Calculated properties

[binary-encounter-Bethe (BEB) theory on G0W0 levels//ωB97X-D3(BJ)] gaseous SiH(NsBu2), name: (di-sec-butylamido)hydridosilicon (remark: not checked against measurements): electron-impact ionization rate constant (Maxwellian EEDF, T_e = 2 eV) = 9.8e-16 m³/s, electron-impact ionization rate constant (Maxwellian EEDF, T_e = 3 eV) = 7e-15 m³/s, electron-impact ionization rate constant (Maxwellian EEDF, T_e = 5 eV) = 4.3e-14 m³/s, electron-impact ionization rate constant (Maxwellian EEDF, T_e = 10 eV) = 2.1e-13 m³/s
[binary-encounter-Bethe (BEB) theory on G0W0 levels//ωB97X-D3(BJ)] gaseous WCl5(OSiMe3), name: pentachloro(trimethylsiloxo)tungsten (remark: not checked against measurements): electron-impact ionization rate constant (Maxwellian EEDF, T_e = 2 eV) = 7.1e-16 m³/s, electron-impact ionization rate constant (Maxwellian EEDF, T_e = 3 eV) = 6.7e-15 m³/s, electron-impact ionization rate constant (Maxwellian EEDF, T_e = 5 eV) = 4.8e-14 m³/s, electron-impact ionization rate constant (Maxwellian EEDF, T_e = 10 eV) = 2.6e-13 m³/s
[binary-encounter-Bethe (BEB) theory on G0W0 levels//ωB97X-D3(BJ)] gaseous Ru(CO)3(NMe3), name: tricarbonyl(trimethylamine)ruthenium (remark: not checked against measurements): electron-impact ionization rate constant (Maxwellian EEDF, T_e = 2 eV) = 1.4e-15 m³/s, electron-impact ionization rate constant (Maxwellian EEDF, T_e = 3 eV) = 8e-15 m³/s, electron-impact ionization rate constant (Maxwellian EEDF, T_e = 5 eV) = 4.1e-14 m³/s, electron-impact ionization rate constant (Maxwellian EEDF, T_e = 10 eV) = 1.9e-13 m³/s
[binary-encounter-Bethe (BEB) theory on G0W0 levels//ωB97X-D3(BJ)] gaseous AcOMe, name: methyl acetate (remark: not checked against measurements): electron-impact ionization rate constant (Maxwellian EEDF, T_e = 2 eV) = 1.1e-16 m³/s, electron-impact ionization rate constant (Maxwellian EEDF, T_e = 3 eV) = 1.2e-15 m³/s, electron-impact ionization rate constant (Maxwellian EEDF, T_e = 5 eV) = 9.8e-15 m³/s, electron-impact ionization rate constant (Maxwellian EEDF, T_e = 10 eV) = 6.1e-14 m³/s
[binary-encounter-Bethe (BEB) theory on G0W0 levels//ωB97X-D3(BJ)] gaseous Mn(O2CH), name: (formato)manganese (remark: not checked against measurements): electron-impact ionization rate constant (Maxwellian EEDF, T_e = 2 eV) = 4.6e-16 m³/s, electron-impact ionization rate constant (Maxwellian EEDF, T_e = 3 eV) = 2.6e-15 m³/s, electron-impact ionization rate constant (Maxwellian EEDF, T_e = 5 eV) = 1.4e-14 m³/s, electron-impact ionization rate constant (Maxwellian EEDF, T_e = 10 eV) = 6.2e-14 m³/s
[binary-encounter-Bethe (BEB) theory on Hartree-Fock orbitals with an ωB97M-V threshold] gaseous Ni(allyl)2, name: bis(allyl)nickel (remark: not checked against measurements): electron-impact ionization rate constant (Maxwellian EEDF, T_e = 2 eV) = 7.8e-16 m³/s, electron-impact ionization rate constant (Maxwellian EEDF, T_e = 3 eV) = 4.7e-15 m³/s
[binary-encounter-Bethe (BEB) theory on G0W0 levels//ωB97X-D3(BJ)] gaseous TaOI, name: iodooxotantalum (remark: not checked against measurements; a ground state's spin is unsure): electron-impact ionization rate constant (Maxwellian EEDF, T_e = 2 eV) = 8e-16 m³/s, electron-impact ionization rate constant (Maxwellian EEDF, T_e = 3 eV) = 5.1e-15 m³/s, electron-impact ionization rate constant (Maxwellian EEDF, T_e = 5 eV) = 2.7e-14 m³/s, electron-impact ionization rate constant (Maxwellian EEDF, T_e = 10 eV) = 1.1e-13 m³/s
[binary-encounter-Bethe (BEB) theory on G0W0 levels//ωB97X-D3(BJ)] gaseous Ni(iPr-amd), name: (N,N'-diisopropylacetamidinato)nickel (remark: not checked against measurements): electron-impact ionization rate constant (Maxwellian EEDF, T_e = 2 eV) = 1.5e-15 m³/s, electron-impact ionization rate constant (Maxwellian EEDF, T_e = 3 eV) = 8.9e-15 m³/s, electron-impact ionization rate constant (Maxwellian EEDF, T_e = 5 eV) = 4.9e-14 m³/s, electron-impact ionization rate constant (Maxwellian EEDF, T_e = 10 eV) = 2.3e-13 m³/s
[binary-encounter-Bethe (BEB) theory on G0W0 levels//ωB97X-D3(BJ)] gaseous LaHEt2, name: diethylhydridolanthanum (remark: not checked against measurements): electron-impact ionization rate constant (Maxwellian EEDF, T_e = 2 eV) = 1.6e-15 m³/s, electron-impact ionization rate constant (Maxwellian EEDF, T_e = 3 eV) = 8.9e-15 m³/s, electron-impact ionization rate constant (Maxwellian EEDF, T_e = 5 eV) = 4.2e-14 m³/s, electron-impact ionization rate constant (Maxwellian EEDF, T_e = 10 eV) = 1.7e-13 m³/s
[binary-encounter-Bethe (BEB) theory on Hartree-Fock orbitals with an ωB97M-V threshold] gaseous FeH(CO), name: carbonylhydridoiron (remark: not checked against measurements): electron-impact ionization rate constant (Maxwellian EEDF, T_e = 2 eV) = 2.3e-16 m³/s, electron-impact ionization rate constant (Maxwellian EEDF, T_e = 3 eV) = 1.6e-15 m³/s
[binary-encounter-Bethe (BEB) theory on G0W0 levels//ωB97X-D3(BJ)] gaseous SnFCl2, name: dichlorofluorotin (remark: not checked against measurements): electron-impact ionization rate constant (Maxwellian EEDF, T_e = 2 eV) = 1.8e-16 m³/s, electron-impact ionization rate constant (Maxwellian EEDF, T_e = 3 eV) = 1.8e-15 m³/s, electron-impact ionization rate constant (Maxwellian EEDF, T_e = 5 eV) = 1.4e-14 m³/s, electron-impact ionization rate constant (Maxwellian EEDF, T_e = 10 eV) = 7.5e-14 m³/s
[binary-encounter-Bethe (BEB) theory on Hartree-Fock orbitals with an ωB97M-V threshold] gaseous Ga(vinyl)3, name: trivinylgallium (remark: not checked against measurements): electron-impact ionization rate constant (Maxwellian EEDF, T_e = 2 eV) = 6.3e-16 m³/s
[binary-encounter-Bethe (BEB) theory on G0W0 levels//ωB97X-D3(BJ)] gaseous TeI, name: tellurium monoiodide (remark: not checked against measurements): electron-impact ionization rate constant (Maxwellian EEDF, T_e = 2 eV) = 9.9e-16 m³/s, electron-impact ionization rate constant (Maxwellian EEDF, T_e = 3 eV) = 6e-15 m³/s, electron-impact ionization rate constant (Maxwellian EEDF, T_e = 5 eV) = 2.9e-14 m³/s, electron-impact ionization rate constant (Maxwellian EEDF, T_e = 10 eV) = 1.1e-13 m³/s
[binary-encounter-Bethe (BEB) theory on G0W0 levels//ωB97X-D3(BJ)] gaseous GeH(OMe)2, name: hydridodimethoxogermanium (remark: not checked against measurements): electron-impact ionization rate constant (Maxwellian EEDF, T_e = 2 eV) = 3.5e-16 m³/s, electron-impact ionization rate constant (Maxwellian EEDF, T_e = 3 eV) = 2.7e-15 m³/s, electron-impact ionization rate constant (Maxwellian EEDF, T_e = 5 eV) = 1.7e-14 m³/s, electron-impact ionization rate constant (Maxwellian EEDF, T_e = 10 eV) = 9e-14 m³/s
[binary-encounter-Bethe (BEB) theory on G0W0 levels//ωB97X-D3(BJ)] gaseous 2-C4F8, name: (E)-octafluoro-2-butene (remark: not checked against measurements): electron-impact ionization rate constant (Maxwellian EEDF, T_e = 2 eV) = 4.5e-17 m³/s, electron-impact ionization rate constant (Maxwellian EEDF, T_e = 3 eV) = 6.3e-16 m³/s, electron-impact ionization rate constant (Maxwellian EEDF, T_e = 5 eV) = 6.9e-15 m³/s, electron-impact ionization rate constant (Maxwellian EEDF, T_e = 10 eV) = 5.7e-14 m³/s
[binary-encounter-Bethe (BEB) theory on Hartree-Fock orbitals with an ωB97M-V threshold] gaseous TiMeCl3, name: trichloro(methyl)titanium (remark: not checked against measurements): electron-impact ionization rate constant (Maxwellian EEDF, T_e = 2 eV) = 1.8e-16 m³/s, electron-impact ionization rate constant (Maxwellian EEDF, T_e = 3 eV) = 2e-15 m³/s, electron-impact ionization rate constant (Maxwellian EEDF, T_e = 5 eV) = 1.6e-14 m³/s